Crystal & Space group & Theory & Mean electron mass [m_e] \\
\hline
rhombohedral Sb2O2Te & R3m, no. 160 & rev-vdW-DF2 & 0.33 \\